anatase TiO2 (I41/amd), vacancy of O next to a vacancy of Ti by DFT-r2SCAN (remark: the host may rearrange around v_O–v_Ti(+1)) -> (+/2-) defect level above the top of the valence band 0.89 eV
double perovskite Cs2NaErCl6, H_i by r2SCAN+rVV10 with HSE06 band edges (remark: 4f levels left out) -> (+/-) defect level above the top of the valence band 3.76 eV, (+/-) defect level below the bottom of the conduction band 2.95 eV
diamond (carbon), nearest-neighbor Ge_C–P_C pair by DFT-r2SCAN -> (+/0) defect level above the top of the valence band 3.83 eV
ordered AgGa0.5Al0.5Te2 (I-4, tetragonal), (101) slab, Ag-terminated, with Te, Ag, Te and Al beneath, from the bulk band edges by r2SCAN+rVV10 -> ionization potential (IP) 5.18 eV
LaCuOSe (P4/nmm), (100) surface, ending in LaCuOSe over LaCuOSe, from the bulk band edges by DFT-HSE06 -> electron affinity 1.49 eV
O12 Se1 Y6 (R-3, rhombohedral), V_O, 18f site, fractional coordinates 0.04, 0.18, 0.89 by r2SCAN with HSE06 band edges (remark: further charges may be stable) -> ZPL position for electron capture by a center of charge +1 2.13 eV, relaxation energy for electron capture in charge state +1 1.15 eV, mean phonon energy of the q → q − 1 electron-capture transition with q = +1 64 meV, lower bound on the Huang–Rhys factor S for electron capture in charge state +1 17.8, classical CC-diagram barrier to nonradiative electron trapping by a defect of charge +1 0.21 eV, E_em (radiative e⁻ capture, initial charge +1) 0.98 eV
Ca1 Cu1 (P21/m, monoclinic), (001) slab, Ca-terminated, with Cu beneath by DFT-r2SCAN -> γ_surf 0.86 J m-2
o-hafnium oxide (Pca21, orthorhombic), nearest-neighbor Sr_Hf–Ta_Hf pair by DFT-r2SCAN (remark: the host may rearrange around Sr_Hf–Ta_Hf(+1)) -> association energy for Sr_Hf^× + Ta_Hf^• -> (Sr_Hf-Ta_Hf)^• (> 0 is attractive) 0.26 eV
Al1 As3 In2 (I-4m2, tetragonal), H_i by r2SCAN+rVV10 with HSE06 band edges -> (+/-) defect level above the top of the valence band 0.74 eV, (+/-) defect level below the bottom of the conduction band 0.38 eV
L10 MnIr (P4/mmm, tetragonal), dilute limit of Co doping by DFT-r2SCAN (remark: it replaces Ir; with a chemical potential of -0.66 eV for the replaced atom) -> solution energy E_sol (elemental solute reference) 0.07 eV
Y2MgSe4 spinel, Fe_Mg by r2SCAN+rVV10 with HSE06 band edges -> emission FWHM at 300 K for electron capture in charge state +1 0.35 eV
As2 Ba2 O8 Pd1 (C2/m, monoclinic), (10-1) slab, O-terminated, with O beneath, from the bulk band edges by DFT-HSE06 -> electron affinity 3.78 eV
SrWO4 (strontium tungstate) (P4/nbm, tetragonal), Sr_i, at the allowed chemical potentials that minimize its formation energy by r2SCAN with HSE06 band edges (remark: further charges may be stable) -> defect formation energy E^f for a mid-gap Fermi level 1.27 eV
CaAlO(BO3) (Ccc2), (110) surface, ending in Ca over O and B, from the bulk band edges by DFT-HSE06 -> electron affinity 0.09 eV
MgRhF6 (R-3), (10-11) surface, ending in half a plane of Mg over F by DFT-r2SCAN -> γ_surf 0.64 J m-2
diamond cubic silicon (Fd-3m, cubic), nearest-neighbor As_Si–Se_Si pair by DFT-HSE06 -> total magnetic moment in charge state +1 0 μ_B, total magnetic moment in charge state 0 1 μ_B
Dy5 Tl3 (P63/mcm, hexagonal), (10-11) slab, Dy-terminated, with DyTl beneath by DFT-r2SCAN -> γ_surf 1.10 J m-2
Bi2 La4 O9 (P1, triclinic), Cl_O, Wyckoff position 1a (0.17, 0.6, 0.58) by r2SCAN with HSE06 band edges -> (+/-) defect level above the top of the valence band 2.31 eV, (+/-) defect level below the bottom of the conduction band 1.30 eV
wurtzite ZnO (P63mc), N on O's site next to interstitial H by PBE0 (remark: N_O–H_i(+4) may not be converged) -> (4+/+) defect level above the top of the valence band 0.39 eV
Au2AgAl (P4/mmm), (001) surface, ending in half a plane of Ag over Au by DFT-r2SCAN -> γ_surf 1.19 J m-2
Ca2 Ga1 Ge1 P1 (P21/m, monoclinic), (10-1) slab, Ge-terminated, with Ca beneath by r2SCAN+rVV10 -> mean in-plane tensile surface stress -1.2 N/m
Mn1 Te5 Zn4 (Cm, monoclinic), (010) slab, Mn1 Te5 Zn4-terminated, with Mn1 Te5 Zn4 beneath by r2SCAN+rVV10 -> mean in-plane tensile surface stress 0.3 N/m
Ni3Si (Pm-3m), dilute B solute on Si's site by DFT-r2SCAN -> ΔH_soln (at solute saturation) 1.63 eV, ΔV -3.1 Å³ per solute atom
rutile germanium dioxide (P42/mnm, tetragonal), nearest-neighbor As_Ge–V_Ge pair by DFT-HSE06 (remark: As_Ge–v_Ge(+1) can rearrange into a lower defect; the host may rearrange around As_Ge–v_Ge(+1); the host may rearrange around As_Ge–v_Ge(0); As_Ge–v_Ge can rearrange into a lower defect) -> (+/0) defect level above the top of the valence band 1.10 eV, (+/0) defect level below the bottom of the conduction band 2.64 eV
Au1 Co1 N1 Sr2 (P4/mmm, tetragonal), (110) slab, terminated by half a plane of Sr, with CoAuN beneath by DFT-r2SCAN -> γ_surf 0.93 J m-2
C40 tantalum disilicide, (10-10) slab, Ta-terminated, with 2 Si beneath by DFT-r2SCAN -> work function Φ 3.78 eV; vs expt.: TaSi2 (P6222): work function 4.71 eV (298 K)
zircon-type bismuth vanadate, F_O by r2SCAN with HSE06 band edges (remark: further charges may be stable) -> emission linewidth at 300 K for hole capture by the 0 charge state 0.72 eV
wurtzite-derived Mg2PN3, C_N, Wyckoff position 4a (0, 0.39, 0.12) by r2SCAN with HSE06 band edges -> ZPL position for electron capture by a center of charge 0 3.36 eV, relaxation energy for electron capture in charge state 0 0.67 eV, mean phonon energy of the q → q − 1 electron-capture transition with q = 0 92 meV, lower bound on the Huang–Rhys factor S for electron capture in charge state 0 7.2, classical CC-diagram barrier to nonradiative electron trapping by a defect of charge 0 2.72 eV, E_em (radiative e⁻ capture, initial charge 0) 2.69 eV
Ba2SnF8 (C2/m), (010) surface, ending in 2 F over Ba2SnF4, from the bulk band edges by DFT-HSE06 -> electron affinity 2.33 eV
BaSiF6 (barium hexafluorosilicate) (R-3m, rhombohedral), (11-20) slab, terminated by 2 F, with BaSiF2 beneath by DFT-r2SCAN -> surface relaxation Δz of the outer F atoms (relative to the slab center, outward positive) 0.01 Å
β-germanium diselenide (P21/c, monoclinic), N_Se, 4e site (0.43, 0.17, 0.4) by r2SCAN+rVV10 with HSE06 band edges -> emission FWHM at 300 K for electron capture in charge state 0 0.37 eV
Ba2 Mg2 P3 (C2/m, monoclinic), (001) slab, P-terminated, with Ba beneath, from the bulk band edges by DFT-HSE06 -> electron affinity 2.22 eV